First-principles data

Within detailed balance with unit sticking on r²SCAN+rVV10//rev-vdW-DF2, atomic bromine adsorbed on Si-terminated Mo5Si3(110) (remark: the same calculation in rev-vdW-DF2 missed its lab check on binding energies) is found to have a log10 of the desorption rate constant in s⁻¹ at 200 °C of -23.2, a log10 of the desorption rate constant in s⁻¹ at 300 °C of -16.7 and a log10 of the desorption rate constant in s⁻¹ at 400 °C of -12.1. Al(EtCp)Cl2 adsorbed on Al/Co-terminated CoAl(110) was studied in detailed balance with unit sticking on rev-vdW-DF2 (remark: this method missed its lab check on binding energies), where its log10 of the desorption rate constant in s⁻¹ at 200 °C equals -15.2, its log10 of the desorption rate constant in s⁻¹ at 300 °C equals -9.2 and its log10 of the desorption rate constant in s⁻¹ at 400 °C equals -5.0.